Calculated properties

compound, space group, functional, result
Ca1 P1 Pd1, No. 187, r²SCAN, average atomic basin volume of calcium from Bader analysis 13.5 Å3; average atomic basin volume of palladium from Bader analysis 22.6 Å3; average atomic basin volume of phosphorus from Bader analysis 23.5 Å3
Pd1 Ru1 Sb2 Ti2, No. 122, r²SCAN, average atomic basin volume of titanium from Bader analysis 11.3 Å3; average atomic basin volume of ruthenium from Bader analysis 21.7 Å3; average atomic basin volume of palladium from Bader analysis 21.6 Å3; average atomic basin volume of antimony from Bader analysis 24.9 Å3
Fe1 Sc1 Zr2, No. 44, r²SCAN, average atomic basin volume of scandium from Bader analysis 13.0 Å3; average atomic basin volume of zirconium from Bader analysis 21.1 Å3; average atomic basin volume of iron from Bader analysis 24.2 Å3
Fe1 Hf1 Mn1, No. 74, r²SCAN, average atomic basin volume of hafnium from Bader analysis 14.6 Å3; average atomic basin volume of manganese from Bader analysis 14.3 Å3; average atomic basin volume of iron from Bader analysis 14.9 Å3
C8H8N2O4, No. 2, r²SCAN+rVV10, average atomic basin volume of carbon from Bader analysis 9.0 Å3; average atomic basin volume of hydrogen from Bader analysis 5.5 Å3; average atomic basin volume of oxygen from Bader analysis 15.3 Å3; average atomic basin volume of nitrogen from Bader analysis 10.0 Å3
Ga1 Ru1 V2, No. 216, r²SCAN, average atomic basin volume of vanadium from Bader analysis 10.9 Å3; average atomic basin volume of ruthenium from Bader analysis 19.3 Å3; average atomic basin volume of gallium from Bader analysis 13.7 Å3
Y4MgAg2Zn, R-3m, r²SCAN, average atomic basin volume of yttrium from Bader analysis 18.6 Å3; average atomic basin volume of magnesium from Bader analysis 19.9 Å3; average atomic basin volume of silver from Bader analysis 35.8 Å3; average atomic basin volume of zinc from Bader analysis 29.8 Å3
S8 Zr21, No. 87, r²SCAN, average atomic basin volume of zirconium from Bader analysis 19.4 Å3; average atomic basin volume of sulfur from Bader analysis 20.9 Å3
Nb5NiRu6, Immm, r²SCAN, average atomic basin volume of niobium from Bader analysis 12.8 Å3; average atomic basin volume of nickel from Bader analysis 12.7 Å3; average atomic basin volume of ruthenium from Bader analysis 17.7 Å3
Y3Hf3CoTe2, P-62m, r²SCAN, average atomic basin volume of yttrium from Bader analysis 17.2 Å3; average atomic basin volume of hafnium from Bader analysis 22.4 Å3; average atomic basin volume of cobalt from Bader analysis 24.0 Å3; average atomic basin volume of tellurium from Bader analysis 35.4 Å3
Nb1 Pt3 Ta2, No. 51, r²SCAN, average atomic basin volume of tantalum from Bader analysis 13.5 Å3; average atomic basin volume of niobium from Bader analysis 13.0 Å3; average atomic basin volume of platinum from Bader analysis 19.0 Å3
Ba2CuZn3, Fmmm, r²SCAN, average atomic basin volume of barium from Bader analysis 29.6 Å3; average atomic basin volume of copper from Bader analysis 25.3 Å3; average atomic basin volume of zinc from Bader analysis 26.5 Å3
Br6 Pb1 Tl1 Y1, No. 163, r²SCAN+rVV10, average atomic basin volume of thallium from Bader analysis 33.2 Å3; average atomic basin volume of lead from Bader analysis 25.4 Å3; average atomic basin volume of yttrium from Bader analysis 14.8 Å3; average atomic basin volume of bromine from Bader analysis 41.7 Å3
Al2 Cl8 In1 Rb1, No. 148, r²SCAN+rVV10, average atomic basin volume of rubidium from Bader analysis 28.8 Å3; average atomic basin volume of indium from Bader analysis 32.3 Å3; average atomic basin volume of aluminum from Bader analysis 4.5 Å3; average atomic basin volume of chlorine from Bader analysis 34.4 Å3
Al1 H1 S1 Se1, No. 8, r²SCAN+rVV10, average atomic basin volume of aluminum from Bader analysis 6.1 Å3; average atomic basin volume of hydrogen from Bader analysis 5.8 Å3; average atomic basin volume of selenium from Bader analysis 37.6 Å3; average atomic basin volume of sulfur from Bader analysis 31.4 Å3
B1 Bi2 Ti6, No. 189, r²SCAN, average atomic basin volume of titanium from Bader analysis 13.0 Å3; average atomic basin volume of boron from Bader analysis 17.0 Å3; average atomic basin volume of bismuth from Bader analysis 31.2 Å3
F6 Mn1 Mo1, No. 148, r²SCAN+U, average atomic basin volume of manganese from Bader analysis 9.9 Å3; average atomic basin volume of molybdenum from Bader analysis 10.5 Å3; average atomic basin volume of fluorine from Bader analysis 15.3 Å3
C6H5FN2O, P21/c, r²SCAN+rVV10, average atomic basin volume of carbon from Bader analysis 9.5 Å3; average atomic basin volume of hydrogen from Bader analysis 5.2 Å3; average atomic basin volume of oxygen from Bader analysis 16.5 Å3; average atomic basin volume of nitrogen from Bader analysis 13.6 Å3; average atomic basin volume of fluorine from Bader analysis 15.8 Å3
Ni1 Np1 Si3, No. 107, r²SCAN, average atomic basin volume of neptunium from Bader analysis 19.6 Å3; average atomic basin volume of nickel from Bader analysis 14.1 Å3; average atomic basin volume of silicon from Bader analysis 15.1 Å3
Ac2 Ba2 Te5, No. 64, r²SCAN+rVV10, average atomic basin volume of barium from Bader analysis 29.6 Å3; average atomic basin volume of actinium from Bader analysis 26.5 Å3; average atomic basin volume of tellurium from Bader analysis 46.6 Å3
C10H12BN3O2, No. 7, r²SCAN+rVV10, average atomic basin volume of carbon from Bader analysis 9.8 Å3; average atomic basin volume of hydrogen from Bader analysis 5.2 Å3; average atomic basin volume of boron from Bader analysis 1.6 Å3; average atomic basin volume of oxygen from Bader analysis 17.4 Å3; average atomic basin volume of nitrogen from Bader analysis 13.0 Å3
Ni2 O16 P4 Sr2 Zn1, No. 1, r²SCAN+U, average atomic basin volume of strontium from Bader analysis 16.9 Å3; average atomic basin volume of zinc from Bader analysis 10.1 Å3; average atomic basin volume of nickel from Bader analysis 8.4 Å3; average atomic basin volume of phosphorus from Bader analysis 2.8 Å3; average atomic basin volume of oxygen from Bader analysis 14.4 Å3
AgAs, P212121, r²SCAN, average atomic basin volume of silver from Bader analysis 18.9 Å3; average atomic basin volume of arsenic from Bader analysis 22.1 Å3
La10Ga3Bi3, P-62m, r²SCAN, average atomic basin volume of lanthanum from Bader analysis 28.8 Å3; average atomic basin volume of gallium from Bader analysis 35.9 Å3; average atomic basin volume of bismuth from Bader analysis 43.4 Å3
Li2 O4 Rb2 Rh1, No. 12, r²SCAN, average atomic basin volume of rubidium from Bader analysis 21.1 Å3; average atomic basin volume of lithium from Bader analysis 2.7 Å3; average atomic basin volume of rhodium from Bader analysis 11.8 Å3; average atomic basin volume of oxygen from Bader analysis 13.9 Å3
F12 Mn4 Rb3, No. 229, r²SCAN+U, average atomic basin volume of rubidium from Bader analysis 21.8 Å3; average atomic basin volume of manganese from Bader analysis 9.2 Å3; average atomic basin volume of fluorine from Bader analysis 14.5 Å3
Sr2MgAl, P4/mmm, r²SCAN, average atomic basin volume of strontium from Bader analysis 23.3 Å3; average atomic basin volume of magnesium from Bader analysis 43.1 Å3; average atomic basin volume of aluminum from Bader analysis 44.9 Å3
ordered La4Sb2.5As0.5, No. 82, r²SCAN+rVV10, average atomic basin volume of lanthanum from Bader analysis 25.4 Å3; average atomic basin volume of antimony from Bader analysis 40.8 Å3; average atomic basin volume of arsenic from Bader analysis 34.6 Å3
Cl8 In2 K1 Pa1, No. 10, r²SCAN+rVV10, average atomic basin volume of potassium from Bader analysis 22.4 Å3; average atomic basin volume of indium from Bader analysis 31.8 Å3; average atomic basin volume of protactinium from Bader analysis 17.8 Å3; average atomic basin volume of chlorine from Bader analysis 33.6 Å3
Ag1 In1 La1 Sc1, No. 216, r²SCAN, average atomic basin volume of lanthanum from Bader analysis 23.6 Å3; average atomic basin volume of scandium from Bader analysis 14.8 Å3; average atomic basin volume of silver from Bader analysis 29.4 Å3; average atomic basin volume of indium from Bader analysis 35.2 Å3
Cl6 Hg1 Mn1 Pb1, No. 163, r²SCAN+U+rVV10, average atomic basin volume of lead from Bader analysis 24.5 Å3; average atomic basin volume of mercury from Bader analysis 19.6 Å3; average atomic basin volume of manganese from Bader analysis 11.2 Å3; average atomic basin volume of chlorine from Bader analysis 30.3 Å3
Ba1 Cu1 Sn4, No. 63, r²SCAN, average atomic basin volume of barium from Bader analysis 27.0 Å3; average atomic basin volume of copper from Bader analysis 16.6 Å3; average atomic basin volume of tin from Bader analysis 29.4 Å3